DFT results

When CoRh2 (Pnma) is calculated with r²SCAN, the shear modulus is 116 GPa and the Young's modulus is 302 GPa.
We ran r²SCAN on Sr4MgPdSi2 (I4/mcm) and found that its shear modulus is 25 GPa and its Young's modulus is 62 GPa.
We ran r2SCAN+U on MgFeMoO4 (Imma) and found that its shear modulus is 70 GPa and its Young's modulus is 185 GPa.
We ran r²SCAN on TiV2C2 (Immm) and found that its shear modulus is 149 GPa and its Young's modulus is 363 GPa.
When LiHg2Ni4AlO8 (P2/m) is calculated with r2SCAN+U, the shear modulus is 35 GPa and the Young's modulus is 97 GPa.
We ran r2SCAN+U on Zn2VO(PO4)2 (I4cm) and found that its shear modulus is 27 GPa and its Young's modulus is 73 GPa.
When VO(AsO4) (P4/n) is calculated with r2SCAN+rVV10, the shear modulus is 46 GPa and the Young's modulus is 107 GPa.
When ScZr3O3N3 (R-3) is calculated with r²SCAN, the shear modulus is 90 GPa and the Young's modulus is 234 GPa.
When InV3O8 (C2) is calculated with r2SCAN+U, the shear modulus is 51 GPa and the Young's modulus is 129 GPa.
When Be4BC2 (R-3m) is calculated with r²SCAN, the shear modulus is 166 GPa and the Young's modulus is 394 GPa.
When Mn2TeCl2 (Ibam) is calculated with r2SCAN+rVV10, the shear modulus is 9 GPa and the Young's modulus is 25 GPa.
When liebenbergite (dinickel orthosilicate) is calculated with r²SCAN, the shear modulus is 80 GPa and the Young's modulus is 206 GPa. As measured, Ni2SiO4 (Pnma) has a shear modulus of 80 GPa (olivine, single crystal, 298 K, isotropic average).
We ran r2SCAN+U on CaCu3SnTc3O12 (Pmmn) and found that its shear modulus is 98 GPa and its Young's modulus is 255 GPa.
When SrFe2TeO6 (Cmc2_1) is calculated with r²SCAN, the shear modulus is 42 GPa and the Young's modulus is 110 GPa.
When MgB4O7 (magnesium tetraborate) (Cmcm) is calculated with r2SCAN+rVV10, the shear modulus is 138 GPa and the Young's modulus is 344 GPa.
We ran PBEsol on Li2Co2NiRh3 (P-6m2) and found that its shear modulus is 64 GPa and its Young's modulus is 169 GPa.